Computed values

According to WC, CaMgGeSiN4 in P1, no. 1 ((2+2) SL) has a reciprocal of the direction-averaged inverse hole effective mass of 1.399 m_e. At the DFT-PBEsol level, ordered InBr0.5Cl0.5 in Pmmn, no. 59 ((2+2) SL) (remark: doubtful) shows a reciprocal of the direction-averaged inverse hole effective mass of 0.251 m_e. According to DFT-PBEsol, MgAsP in I212121, no. 24 ((1+1) SL) has a reciprocal of the direction-averaged inverse hole effective mass of 0.274 m_e, a Voigt–Reuss–Hill shear modulus of 18.49 GPa, an E_VRH of 48.40 GPa, a maximum phonon frequency at Γ (simulation cell) of 378.9 cm^-1, a Poisson's ratio from the Hill-averaged bulk and shear moduli of 0.309 and a vL (polycrystal) of 4.551 km/s. At the DFT-PBEsol level, LiLa2AuO2S2 in P-4m2, no. 115 shows a reciprocal of the direction-averaged inverse hole effective mass of 0.580 m_e. At the DFT (r2SCAN) level, the Hf-Fe-Zn compound HfFeZn4 in F-43m, no. 216 shows a reciprocal of the direction-averaged inverse hole effective mass of 0.377 m_e, a Voigt–Reuss–Hill shear modulus of 81.15 GPa, an E_VRH of 205.2 GPa, a C11 of 260.1 GPa, a C12 of 87.72 GPa and a C44 of 77.95 GPa. According to DFT-PBEsol, cesium platinum hydride (Cs2PtH2) in I4/mmm, no. 139 (remark: doubtful) has a reciprocal of the direction-averaged inverse hole effective mass of 1.038 m_e. According to DFT-PBEsol, Na4SiGeO6 in Cm (1 + 1 superlattice) has a reciprocal of the direction-averaged inverse hole effective mass of 3.692 m_e. At the MS2 level, Cd4MgHgSe4Te2 in Pmn21 (2 + 2 superlattice) shows a reciprocal of the direction-averaged inverse hole effective mass of 0.203 m_e. At the GLLB-SC level, PNBrCl in Cm (2 + 2 superlattice) shows a reciprocal of the direction-averaged inverse hole effective mass of 3.523 m_e. At the DFT-PBEsol level, Ca2ZnCdP2 in Cm (1 + 1 superlattice) (remark: doubtful) shows a reciprocal of the direction-averaged inverse hole effective mass of 0.805 m_e. At the rev-vdW-DF2 level, SnGeS2 in Pmc21 (1 + 1 superlattice) shows a reciprocal of the direction-averaged inverse hole effective mass of 0.785 m_e. At the MGGAC level, HgCdSe2 in I-42d shows a reciprocal of the direction-averaged inverse hole effective mass of 0.231 m_e. At the DFT-PBEsol level, Cs2BiSbTe4 in Pm, no. 6 ((1+1) SL) (remark: doubtful) shows a reciprocal of the direction-averaged inverse hole effective mass of 1.056 m_e. According to HLE17, Cu2CdGeSe2S2 in Fmm2, no. 42 ((1+1) SL) has a reciprocal of the direction-averaged inverse hole effective mass of 0.473 m_e. At the hybrid DFT (HSE06) level, zinc hafnium oxide (ZnHfO3) in R3c, no. 161 (remark: doubtful) shows a reciprocal of the direction-averaged inverse hole effective mass of 2.527 m_e. At the DFT (r2SCAN) level, rubidium potassium gold phosphide (RbKAuP) in Ama2, no. 40 (remark: doubtful: two programs disagree under PBEsol) shows a reciprocal of the direction-averaged inverse hole effective mass of 1.721 m_e. At the hybrid DFT (HSE06) level, cerium tin oxide (CeSnO4) in P4/mmm, no. 123 ((1+1) SL) (remark: doubtful) shows a reciprocal of the direction-averaged inverse hole effective mass of 0.848 m_e. At the DFT (r2SCAN) level, ZrSnSi2O8 in I-4, no. 82 ((1+1) SL) (remark: doubtful) shows a reciprocal of the direction-averaged inverse hole effective mass of 1.706 m_e. According to r2SCAN+rVV10, V2CoIrNi2Si6 in Pc (2 + 2 superlattice) has a reciprocal of the direction-averaged inverse hole effective mass of 1.618 m_e. At the DFT (r2SCAN) level, MgGeSbAs in I212121, no. 24 ((3+3) SL) shows a reciprocal of the direction-averaged inverse hole effective mass of 0.161 m_e. At the DFT (r2SCAN) level, cesium strontium antimonide (CsSrSb) in P4/nmm, no. 129 shows a reciprocal of the direction-averaged inverse hole effective mass of 1.099 m_e. According to DFT-PBEsol, GeHfO3 in R3m has a reciprocal of the direction-averaged inverse hole effective mass of 1.360 m_e. According to AM05, delafossite copper(I) gallium oxide in R-3m, no. 166 (remark: doubtful) has a reciprocal of the direction-averaged inverse hole effective mass of 1.704 m_e. According to r2SCAN+D4, NaCuBrI in P3m1, no. 156 (remark: doubtful) has a reciprocal of the direction-averaged inverse hole effective mass of 0.767 m_e. According to AM05, Cs2CAs2 in C2/m, no. 12 (remark: doubtful) has a reciprocal of the direction-averaged inverse hole effective mass of 1.404 m_e. At the hybrid DFT (HSE06) level, K2BiSbS2Te2 in P21/m (2 + 2 superlattice) (remark: doubtful) shows a reciprocal of the direction-averaged inverse hole effective mass of 0.881 m_e. At the DFT-PBEsol level, Sr2Sb2O4BrCl in Pm (1 + 1 superlattice) shows a reciprocal of the direction-averaged inverse hole effective mass of 1.144 m_e. According to DFT (r2SCAN), CdSiAsP in I212121 (1 + 1 superlattice) has a reciprocal of the direction-averaged inverse hole effective mass of 0.238 m_e. According to DFT (r2SCAN), YScC3N6 in Cm, no. 8 ((1+1) SL) (remark: doubtful) has a reciprocal of the direction-averaged inverse hole effective mass of 1.401 m_e. At the DFT-PBEsol level, disodium metasilicate in Cmc21, no. 36 (remark: doubtful) shows a reciprocal of the direction-averaged inverse hole effective mass of 3.199 m_e. At the TM level, Li2Au2SeS in Amm2 (1 + 1 superlattice) shows a reciprocal of the direction-averaged inverse hole effective mass of 0.491 m_e. According to DFT (r2SCAN), lanthanum gallium telluride (LaGaTe2) in Pmn21, no. 31 has a reciprocal of the direction-averaged inverse hole effective mass of 0.461 m_e and a median photon energy hν for optical transitions of 3.389 eV.